compound & space group & functional & electronic density of states near the Fermi level (within about 0.2 eV) [states/eV per atom] \\
\hline
La2AgZn3 & Cm, no. 8 & AM05 & 0.859 \\